{"formula": "Ge on Si's site near the interface of SiO2 on Si0.75Ge0.25(001) strained to Si", "case": "distance to interface 2 = 5.5 Å, in a-SiO2, O coordination number 4", "xc": "TASK", "remark": "one site in one model; shallow levels aren't counted", "lowest-energy charge state over the entire Si0.75Ge0.25 bandgap [e]": 0.00}